Crystal; System; Functional; Remark; Solution energy (taking up rutile SnO2 and giving off monoclinic ZrO2) [eV per Sn]; Size of the change in the vacuum-level discontinuity caused by doping [eV]
Pca2_1 ZrO₂ (100) slab in vacuum (6 cation layers); P ∥ c, bare 1×2 surface cell (51 Å²), 1 Sn_Zr in the middle of the film; PBEsol on r2SCAN+rVV10 geometries; "not checked against measurements; the doped film is only metastable"; 0.251; 0.19